Crystal  System  Theory  Remark  Result
Si36O75H6 model of amorphous SiO2 with a 1:6 OH-to-Si ratio  one CH4 molecule, at one cell's lowest site, centred 3.34 Å from the nearest atom of the undisturbed glass, closest contact H to H 2.57 Å  r2SCAN+rVV10  not checked against measurements; the glass is a bond-switching model  incorporation energy relative to the isolated gas species (negative if bound) -0.35 eV; E_sol(with ZPE) − E_sol(without ZPE) 0.03 eV
amorphous InGaZnO4 (a-InGaZnO4)  O atom (bonded to 1 In, 1 Ga and 1 Zn; 2.87 Å from the defect) at an O vacancy (charge 0; the missing O was bonded to 1 Ga and 2 Zn; nearest metals Ga at 1.5 Å, Zn at 1.5 Å, Zn at 2.2 Å, Ga at 3.2 Å and Ga at 3.6 Å)  r2SCAN  such values missed their lab check; a learned potential made the glass  nuclear quadrupole coupling constant C_Q of ¹⁷O 5.18 MHz; asymmetry parameter η of the electric field gradient tensor 0.15
abstraction reaction Zn(C2H5)2 + H → Zn(CH3CH)(C2H5) + H2 in the gas phase  -  ωB97X-D3(BJ)  -  activation entropy ΔS‡ at 298 K and 1 bar for the doublet pathway from isolated reactants -89.5 J/(mol K); ΔZPVE from the separated reactants to the doublet TS -6.1 kJ mol⁻¹
amorphous indium gallium zinc oxide with an atomic ratio of In:Ga:Zn = 4:1:1  In atom (bonded to 4 O; to 5 O without the defect; 2.13 Å from the defect) at an O vacancy (charge +2; the missing O was bonded to 2 In and 1 Ga; nearest metals In at 2.1 Å, In at 2.2 Å, Ga at 2.2 Å, In at 3.2 Å and In at 3.9 Å)  r2SCAN  not checked against measurements; a learned potential made the glass; without the cell's charged background, about 0.2 eV higher per unit of positive charge; with the core hole its sign may differ  In 1s XPS binding energy shift (initial-state approximation) referenced to the mean of all In sites in the defect-free film 0.30 eV; change in the atom's initial-state In 1s binding energy on introducing the defect 0.47 eV